DFT results

At the r2SCAN meta-GGA level, substitutional N on the O site (site 5 of 5) in MgZrTiO₅ in Cmc2₁, orthorhombic (with 3.33% nitrogen) shows a net spin moment of the cell of 1 μB and a largest spin moment on one atom of 0.659 μB.